Formula  Symmetry  Case  Functional  Remark  Result
monoclinic ZrO2  -  vacancy-Nb pair (V_O–Nb_Zr), charge 0, spin 1/2, on the O site with 4 Zr at a mean 2.21 Å, about C1 symmetry, nucleus: Zr with 6 O at 2.03 to 2.31 Å, 3.35 Å from the atom with the most spin  hybrid DFT (HSE06)  not checked against measurements  ⁹¹Zr nuclear quadrupole coupling constant (NQCC) -29.0 MHz; nuclear quadrupole coupling asymmetry η 0.80
HfZrO4  Pc  Sc on Hf's site next to a vacancy of O, polar orthorhombic phase, Hf and Zr in alternate (001) planes, charge 0, spin 1/2, on the O site with 2 Hf and 1 Zr at a mean 2.11 Å, about C1 symmetry, nucleus: Zr with 7 O at 2.04 to 2.28 Å, 3.54 Å from the atom with the most spin  DD-PBE0 on HSE06 geometries  -  ⁹¹Zr nuclear quadrupole coupling constant (NQCC) 23.0 MHz; spin density integrated over the atom's Voronoi cell 0.006 electrons